First-principles data

| formula | space group | case | theory | vacuum work function [eV] |
|---|---|---|---|---|
| Ti₂Nb₂In | - | thin (010)-oriented layer, about 11 Å thick (on the ordered crystal's own axes) | HISS | 4.11 |
| Ca₂Ni₂Ga₃ | C2/m, monoclinic | (100) surface plane, 8.9 Å film | SG4 | 3.03 |
| Fe₅Sn | C2/m, monoclinic | (110) surface plane, 14.2 Å film | DFT-PBEsol | 4.08 |
| LuVO₃ | Pnma, orthorhombic | (100) surface plane, 11.1 Å film | DFT-PBEsol | 3.49 |
| Ba₄Mg₅La | P4/mmm, tetragonal | (110) surface plane, 5.9 Å film | DFT-PBEsol | 2.69 |
| Y3IrAg2 | P-3m1 | (10-10) surface, 8.6 Å film | DFT-r2SCAN | 3.32 |
| PdAu₂ | R3̄m, rhombohedral | (112̄0) surface plane, 5.7 Å film | DFT-PBEsol | 5.13 |
| Sr₂NiCu₃Si₂ | P3m1, trigonal | (112̄0) surface plane, 4.1 Å film | DFT-r2SCAN | 3.34 |
| RhIn₂ | Fm3̄m, cubic | (111) surface plane, 7.2 Å film | DFT (LDA) | 4.44 |
| Y₂HfP₃ | I4/mmm, tetragonal | (001) surface plane, 16.3 Å film | r2SCAN+SOC | 2.97 |
| Fe4PtNi | - | (110) film, about 8 Å thick (on the ordered crystal's own axes), with Cu for the outermost Fe | DFT-HSE06 | 4.60 |
| W₆Mo | Fmmm, orthorhombic | (010) surface plane, 8.9 Å film | DFT-HSE06 | 4.91 |
| TiPd₅Cu₂ | I4/mmm, tetragonal | (100) surface plane, 9.8 Å film | DFT-HSE06 | 4.53 |
| RuPdZnGa | F4̄3m, cubic | (110) surface plane, 8.5 Å film | r2SCAN+rVV10 | 4.78 |
| Hf₂NiC | Cmcm, orthorhombic | (110) surface plane, 16.4 Å film | DFT-HSE06 | 3.35 |
| Ta₃Mo | Immm, orthorhombic | (010) surface plane, 4.6 Å film | DFT-r2SCAN | 4.65 |